Computed values

At the r2SCAN level, BaPtCd3 (space group I4mm) shows a formation energy of -0.5 eV per atom. According to revTPSS, RuTi3 (space group P4/mmm) has a DOS near EF (about ±0.2 eV) of 1.243 states/eV per atom and a ⟨vF⟩ of 2.857 10⁵ m/s. According to r²SCAN+D3(BJ), Ca2In2S5 (space group P-3m1) (-0.8% biaxial strain in the (0001) plane) has a minimum optical phonon frequency ω_min at the Γ point (imaginary modes negative) of 29.33 cm⁻¹. According to PBEsol, LiNaK2S2 (space group P-4m2) (remark: without LO-TO splitting) has a top zone-centre optical mode of 315 cm⁻¹. At the LDA (VWN) level, Sn3S4Te2 (space group P3m1) shows a DOS near EF (about ±0.2 eV) of 0.278 states/eV per atom. At the TM level, Nb5TaS6 (space group P-31m) (under biaxial strain of +2% in the (0001) plane) shows a cell volume per atom of 16 A^3/atom. At the PBEsol level, In2ScN3 (space group Imm2) shows a mh* (harmonic average over directions) of 1.087 m_e, a Hill-averaged shear modulus GH of 45.75 GPa, an E_VRH of 123.7 GPa, a Poisson's ratio (Voigt–Reuss–Hill average) of 0.352 and a longitudinal sound speed in the polycrystalline material of 5.866 km/s. According to r2SCAN, Y2SbSe (space group C2/m) has a unit-cell edge length a of 7.352 Å, a b-axis lattice constant of 4.247 Å, a lattice parameter c of 7.312 Å, a ρ of 5.845 g cm⁻³, a ⟨dNN⟩ of 2.976 Å and a mean bond length at the Y site for 6-fold coordination of 2.996 Å. At the PET-MAD-S 1.6 (machine-learned potential) level, Tl2CuAgS4 (space group I-42m) (under biaxial strain of +2.4% in the (001) plane) shows a strain energy Es of 4.049 meV per atom and an average in-plane stress (tensile positive) of 1.135 GPa. At the r2SCAN level, AuLi3Cl4 (space group R3m) shows a minimum optical phonon frequency ω_min at the Γ point (imaginary modes negative) of -68.74 cm⁻¹. According to r2SCAN, PtPd (space group C2/m) has a minimum optical phonon frequency ω_min at the Γ point (imaginary modes negative) of 95.15 cm⁻¹. At the PET-OMat-S (machine-learned potential) level, Al4Ru5Nb (space group P4/mmm) shows a Hill-averaged shear modulus GH of 99.88 GPa, an E_VRH of 256.9 GPa, an elastic stiffness constant C11 of 318.2 GPa, an elastic stiffness constant C12 of 142.8 GPa, an elastic stiffness constant C13 of 137.3 GPa and an elastic stiffness constant C33 of 328.8 GPa. At the HSE06+D3(BJ) level, PN (space group P1) shows a theoretical Eg (direct) of 2.975 eV. At the DD-r²SCANH level, ordered Ga0.75Al0.25P (space group P-4m2) (under biaxial strain of +1.5% in the (001) plane) shows a theoretical VBM–CBM gap of 2.1 eV. At the r2SCAN level, Cr3Si-type PtMo3 shows a formation energy of -0.1 eV per atom. At the r2SCAN level, GaGdO3 (space group C2/m) shows an average electron effective mass of 0.38 m_e. According to MACE-MPA-0 (machine-learned potential), ZrLiSe2 (space group P-3m1) has a minimum optical phonon frequency ω_min at the Γ point (imaginary modes negative) of 128.1 cm⁻¹. According to MS-B86bl, InAgIrMg (space group F-43m) has a DOS near EF (about ±0.2 eV) of 0.392 states/eV per atom and a ⟨vF⟩ of 8.038 10⁵ m/s. At the PBEsol level, Ba2SbCl (space group R-3m) shows a theoretical Eg (direct) of 0.839 eV. At the PBEsol level, Hg2InAlI4 (space group P1) (remark: doubtful: differences from other cells or methods may come from unequal k-meshes, smearings or other settings) shows an average electronic part of the relative permittivity of 6.747. According to HSE06, MoCu (space group P21/m) has a theoretical VBM–CBM gap of 0.0 eV. At the PBEsol level, Zr2Ta3TiN6 (space group R32) shows a minimum optical phonon frequency ω_min at the Γ point (imaginary modes negative) of 153.6 cm⁻¹, a phonon-induced electrical resistivity parallel to the basal plane at 300 K of 39.13 μΩ·cm, a phonon-limited resistivity along the c axis at 300 K of 15.03 μΩ·cm, a λe-ph of 0.445 and a 300 K electron mean free path of 5.558 nm. According to PBEsol, Zn6Ru2CdCa3 (space group R3m) has a longitudinal sound speed in the polycrystalline material of 4.548 km/s, a polycrystalline transverse sound velocity of 2.391 km/s and a Debye characteristic temperature from elastic data of 306.8 K. At the GFN1-xTB (tight binding) level, ordered Sn0.125Si0.875C (space group F-43m) shows a theoretical Eg (direct) of 1.915 eV.